Calculated properties

Ba3Mg3Ag2 [Pnma]
functional: r2SCAN
average Bader charge of Ba: 1.00 e
average Bader charge of Mg: 0.40 e
average Bader charge of Ag: -2.10 e

cadmium sulfite [#14]
functional: r2SCAN
average Bader charge of Cd: 1.42 e
average Bader charge of S: 2.62 e
average Bader charge of O: -1.35 e

CaCu5 [#155]
functional: r2SCAN
average Bader charge of Ca: 1.24 e
average Bader charge of Cu: -0.25 e

BaCa2VF8 [P2/m]
functional: r²SCAN+U
average Bader charge of Ba: 1.70 e
average Bader charge of Ca: 1.70 e
average Bader charge of V: 1.64 e
average Bader charge of F: -0.84 e

Cs2PoS2 [#36]
functional: r²SCAN+rVV10
average Bader charge of Cs: 0.77 e
average Bader charge of Po: 0.49 e
average Bader charge of S: -1.02 e

Y3In2Ga3O12 garnet
functional: r2SCAN
average Bader charge of Y: 2.29 e
average Bader charge of In: 1.98 e
average Bader charge of Ga: 1.90 e
average Bader charge of O: -1.38 e

PbO2 [Pnma]
functional: r2SCAN
average Bader charge of Pb: 2.15 e
average Bader charge of O: -1.08 e

ZrTcSb [#139]
functional: r2SCAN
average Bader charge of Zr: 1.48 e
average Bader charge of Tc: -0.62 e
average Bader charge of Sb: -0.86 e

(C6H8N2)(C6I2F4) [#2]
functional: r²SCAN+rVV10
average Bader charge of C: 0.36 e
average Bader charge of H: 0.06 e
average Bader charge of N: -1.30 e
average Bader charge of I: 0.29 e
average Bader charge of F: -0.68 e

La2Ni7 [#166]
functional: r2SCAN
average Bader charge of La: 1.29 e
average Bader charge of Ni: -0.37 e

Ba2YTaS6 [#166]
functional: r²SCAN+rVV10
average Bader charge of Ba: 1.57 e
average Bader charge of Y: 1.97 e
average Bader charge of Ta: 2.26 e
average Bader charge of S: -1.23 e

Co3TiO8 [#186]
functional: r²SCAN+U
average Bader charge of Co: 1.68 e
average Bader charge of Ti: 2.40 e
average Bader charge of O: -0.93 e

Ho3NiGe2 [#62]
functional: r2SCAN
average Bader charge of Ho: 1.46 e
average Bader charge of Ni: -0.97 e
average Bader charge of Ge: -1.71 e

Hf2Pd9Sn [#123]
functional: r2SCAN
average Bader charge of Hf: 1.85 e
average Bader charge of Pd: -0.50 e
average Bader charge of Sn: 0.82 e

Pd5PtAu6 [#71]
functional: r2SCAN
average Bader charge of Pd: 0.08 e
average Bader charge of Pt: -0.12 e
average Bader charge of Au: -0.05 e

VOCl3 [#62]
functional: r²SCAN+rVV10
average Bader charge of V: 2.03 e
average Bader charge of O: -0.70 e
average Bader charge of Cl: -0.44 e